Task: estimate the rev-vdW-DF2 result for In2Se2S3 (space group C2/m) (remark: doubtful: the cell and its end members may not have kept one structure).
Answer: energy of mixing from In2Se5 and In2S5 in the C2/m structure -8.258 meV/atom